Within PBEsol, SnPd₂Ti₂ (R3̄m) is found to have a N(E) within ~0.2 eV of E_F of 0.979 states/eV per atom, a spin polarization near the Fermi level of 28.24 % and a largest local spin magnetic moment μ_spin of 0.566 μB.

A (001) slab of NbZr₂ (P4/nmm) (d_slab = 11.3 Å) was studied in optPBE-vdW, where its N(E) within ~0.2 eV of E_F equals 1.625 states/eV per atom.

Sn₃Ni (P6₃/m) was studied in LDA, where its N(E) within ~0.2 eV of E_F equals 0.357 states/eV per atom.

Within r2SCAN, a (111) slab of WFr₂Br₆ (Fm3̄m) (d_slab = 6.2 Å) is found to have a N(E) within ~0.2 eV of E_F of 1.558 states/eV per atom.

Within optPBE-vdW, a slab model of the (110) surface of ZnAu₂Hf (approximately 9 Å thick) is found to have a N(E) within ~0.2 eV of E_F of 0.589 states/eV per atom.

Within WC, a (010) slab of La₃PAs₂ (Immm) (d_slab = 12.1 Å) is found to have a N(E) within ~0.2 eV of E_F of 0.053 states/eV per atom.

Within r2SCAN, a (110) film of Zr3Ag5 (about 7 Å thick, with Mg for the outermost Ag) is found to have a N(E) within ~0.2 eV of E_F of 0.758 states/eV per atom.

A slab model of the (101̄0) surface of Sn₂Al₃PtCa₃ (thickness ≈ 12 Å, indices referred to the ordered cell, Li substituted for the outermost Ca) was studied in r2SCAN, where its N(E) within ~0.2 eV of E_F equals 0.458 states/eV per atom.

Pd₅MnMg₄ (P4/mmm) was studied in HSE06 (remark: not the ground state; doubtful), where its N(E) within ~0.2 eV of E_F equals 0.299 states/eV per atom.

A (110) slab of Cu₂HfSc₃ (P4mm) (d_slab = 4.5 Å) was studied in PBEsol, where its N(E) within ~0.2 eV of E_F equals 1.201 states/eV per atom, its spin polarization near the Fermi level equals 8.55 % and its largest local spin magnetic moment μ_spin equals 0.072 μB.

Hf4NbZn5 (P4/mmm) was studied in optB88-vdW (remark: doubtful), where its N(E) within ~0.2 eV of E_F equals 0.534 states/eV per atom.

The (010) surface of Ca2YAu3 (Cmmm) (22.8 Å film) was studied in PBEsol, where its N(E) within ~0.2 eV of E_F equals 0.629 states/eV per atom.

A slab model of the (100) surface of CuNiLaSi₂ (thickness ≈ 8 Å, indices referred to the ordered cell, Zn substituted for the outermost Cu) was studied in HISS+SOC, where its N(E) within ~0.2 eV of E_F equals 0.353 states/eV per atom.

A slab model of the (001) surface of In₂IrSr (~8 Å thick, outermost In replaced by Al) was studied in PBEsol, where its N(E) within ~0.2 eV of E_F equals 0.515 states/eV per atom.

Within HSE06, a (100) slab of PtRhGe₂ (Pmn2₁) (d_slab = 9.1 Å) is found to have a N(E) within ~0.2 eV of E_F of 0.338 states/eV per atom.

Within v2-sregTM, the (100) surface of Ba3Sr2Pt (Immm) (8.8 Å film) is found to have a N(E) within ~0.2 eV of E_F of 1.021 states/eV per atom.

Within r2SCAN, a (110) slab of CoRuZrSc (F4̄3m) (d_slab = 11.2 Å) is found to have a N(E) within ~0.2 eV of E_F of 0.751 states/eV per atom.

A (010) slab of PtIr₅ (Cmmm) (d_slab = 5.8 Å) was studied in HSE06, where its N(E) within ~0.2 eV of E_F equals 1.020 states/eV per atom.

Ru₇Mo (P6̄m2) was studied in HISS, where its N(E) within ~0.2 eV of E_F equals 0.668 states/eV per atom.

Within WC, the (110) surface of CaSc4Zn5 (P4/mmm) (9.5 Å film) is found to have a N(E) within ~0.2 eV of E_F of 1.015 states/eV per atom.

A (112̄0) slab of ZrHf₂C₂N (P3̄m1) (d_slab = 8.1 Å) was studied in PBEsol, where its N(E) within ~0.2 eV of E_F equals 0.275 states/eV per atom.

A (100) slab of MnP-type RhAs (d_slab = 14.1 Å) was studied in HSE06, where its N(E) within ~0.2 eV of E_F equals 0.319 states/eV per atom.

Within HSEsol, a (110) slab of Al₇Ag₃ (C2/m) (d_slab = 11.5 Å) is found to have a N(E) within ~0.2 eV of E_F of 0.309 states/eV per atom.

A (101) slab of NiPtTa₄ (P4/mcc) (d_slab = 5.9 Å) was studied in r2SCAN, where its N(E) within ~0.2 eV of E_F equals 1.036 states/eV per atom.